Calculated properties

monoclinic ZrO2 [P21/c], C on O's site next to F on O's site, charge 0, spin 1/2, on the O site with 4 Zr at a mean 2.21 Å and the O site with 3 Zr at a mean 2.09 Å, about C1 symmetry, nucleus: Zr with 5 O at 2.09 to 2.17 Å, 1 F at 2.22 Å and 1 C at 2.24 Å, 2.24 Å from the atom with the most spin; PBEsol on HSE06 geometries (remark: this charge is never the stable one; the isotropic part lacks core polarization); ⁹¹Zr anisotropic hyperfine coupling constant b (A∥ = a + 2b) -11.2 MHz